First-principles data

Compound; System; Theory; Remark; E(+2/0) − E_v, m-ZrO2 [eV]
O vacancy in the near-interface region of crystalline monoclinic ZrO2(001) on amorphous SiO2; within a-SiO2, 6.2 Å beyond interface 2, first shell of 2 Si; r²SCAN; "one site in one model; includes a wider rearrangement of the stack; not converged with the cell's size; the same calculation in HSE06 missed its lab check"; 2.01